formula & symmetry & theory & ΔH_f [eV per atom] \\
\hline
orthorhombic Ti₈WSb₂ & Immm & r2SCAN & -0.24 \\